First-principles data

Calculations on the reaction Ir(C2H4)2(acac)* → Ir(C2H4)(acac)* + C2H4* on Ir(211) precovered with 2.2 B per nm² (1.82 nm² cell, acac: acetylacetonate) with harmonic transition-state theory on RPBE//rev-vdW-DF2 (remark: it may split as it lands; DFT didn't follow the whole path; may be too fast, as any rise to the separated fragments isn't counted) yield a log10 of the forward rate coefficient in s⁻¹ at 200 °C of 11.4, a log10 of the forward rate coefficient in s⁻¹ at 300 °C of 11.8 and a log10 of the forward rate coefficient in s⁻¹ at 400 °C of 12.1. With harmonic transition-state theory on optB88-vdW//rev-vdW-DF2, we obtain for the elementary step CHNC(CH₃)NCH* → CHNC(CH₃)NC* + H* at the Al/Ru-terminated (110) surface of RuAl (remark: the same calculation in rev-vdW-DF2 missed its lab check on barriers) a log10 of the forward rate coefficient in s⁻¹ at 200 °C of 10.7, a log10 of the forward rate coefficient in s⁻¹ at 300 °C of 11.2, a log10 of the forward rate coefficient in s⁻¹ at 400 °C of 11.5 and a log10 of the reverse rate coefficient in s⁻¹ per surface site at 300 °C, for unit coverages of the reacting species of 4.7. With harmonic transition-state theory on rev-vdW-DF2, we obtain for the reaction Rh(EtCp)(chd)* → Rh(cyclo[CH2CHCHCHCHCH])(EtCp)* + H* on Rh(111) precovered with 5.7 NH per nm² (1.57 nm² cell, chd: 1,3-cyclohexadiene) (remark: this method missed its lab check on clean surfaces' barriers; may be too fast, as any rise to the separated fragments isn't counted) a log10 of the forward rate coefficient in s⁻¹ at 200 °C of 0.8, a log10 of the forward rate coefficient in s⁻¹ at 300 °C of 3.0, a log10 of the forward rate coefficient in s⁻¹ at 400 °C of 4.5 and a log₁₀ of the reaction probability per gas-surface collision at 300 °C, without blocking by the layer of -6.8. With harmonic transition-state theory on rev-vdW-DF2, we obtain for the reaction Mo(cyclo[C(CH2)CHCHCHCHCH])(PhMe)* → Mo(PhMe)* + cyclo[C(CH2)CHCHCHCHCH]* on Mo(110) precovered with 9.1 O per nm² (supercell area of 1.75 nm²) (remark: this method missed its lab check on clean surfaces' barriers; the saddle has no imaginary mode on a rigid slab; the saddle is mainly another motion than the bond's breaking) a log10 of the forward rate coefficient in s⁻¹ at 200 °C of 8.9, a log10 of the forward rate coefficient in s⁻¹ at 300 °C of 9.6, a log10 of the forward rate coefficient in s⁻¹ at 400 °C of 10.0 and a log10 of the reverse rate coefficient in s⁻¹ per surface site at 300 °C, for unit coverages of the reacting species of 2.6. With harmonic transition-state theory on r2SCAN+rVV10//rev-vdW-DF2, we obtain for the reaction Ru(CH2CHCH2)2(cod)* → Ru(cyclo[CCH2CH2CHCHCH2CH2CH])(CH2CHCH2)2* + H* on Ru(0001) precovered with 7.5 NH per nm² (1.59 nm² cell, cod: 1,5-cyclooctadiene) (remark: the same calculation in rev-vdW-DF2 missed its lab check on clean surfaces' barriers; the layer has a lower arrangement that the search missed; may be too fast, as any rise to the separated fragments isn't counted) a log10 of the forward rate coefficient in s⁻¹ at 200 °C of 2.2, a log10 of the forward rate coefficient in s⁻¹ at 300 °C of 4.1, a log10 of the forward rate coefficient in s⁻¹ at 400 °C of 5.4 and a log₁₀ of the reaction probability per gas-surface collision at 300 °C, without blocking by the layer of -4.1. With harmonic transition-state theory on RPBE//rev-vdW-DF2, we obtain for AlCl₃* + NiCl₂* -> AlCl₄* + NiCl* on Al-terminated NiAl (100) (remark: close to its periodic image, so may depend on the cell's size) a log₁₀(k_1/s⁻¹), forward step, per site with θ = 1 for each adsorbed reactant, T = 200 °C of 2.8, a log₁₀(k_1/s⁻¹), forward step, per site with θ = 1 for each adsorbed reactant, T = 300 °C of 4.5, a log₁₀(k_1/s⁻¹), forward step, per site with θ = 1 for each adsorbed reactant, T = 400 °C of 5.7 and a log10 of the reverse rate coefficient in s⁻¹ per surface site at 300 °C, for unit coverages of the reacting species of 7.4. With harmonic transition-state theory on r2SCAN+rVV10//rev-vdW-DF2, we obtain for the reaction SiBr* + H* → HBr* + Si* on Mo/Si-terminated tetragonal MoSi2(110) (remark: the same calculation in rev-vdW-DF2 missed its lab check on barriers; the path's real top is probably higher; only an estimate, as no saddle converged) a log₁₀(k_1/s⁻¹), forward step, per site with θ = 1 for each adsorbed reactant, T = 200 °C of -0.9, a log₁₀(k_1/s⁻¹), forward step, per site with θ = 1 for each adsorbed reactant, T = 300 °C of 1.4, a log₁₀(k_1/s⁻¹), forward step, per site with θ = 1 for each adsorbed reactant, T = 400 °C of 3.1 and a log10 of the reverse rate coefficient in s⁻¹ per surface site at 300 °C, for unit coverages of the reacting species of 8.3. With harmonic transition-state theory on r2SCAN+rVV10//rev-vdW-DF2, we obtain for decomposition of SiH₃CH₃* to CH₃* + SiH₃* on C54-structured TiSi₂(111) with Si termination and a precoverage of 1.7 C₆H₆/nm² (supercell area of 1.82 nm²) (remark: the same calculation in rev-vdW-DF2 missed its lab check on clean surfaces' barriers; an adsorbed state may be short-lived) a log10 of the forward rate coefficient in s⁻¹ at 200 °C of 3.1, a log10 of the forward rate coefficient in s⁻¹ at 300 °C of 4.7 and a log10 of the forward rate coefficient in s⁻¹ at 400 °C of 5.8.